First-principles data

PBE+D3(BJ) predicts that CuSbCl4 (P2/m) has a mean bond length between the Sb site and its 6 nearest neighbours of 2.678 angstrom.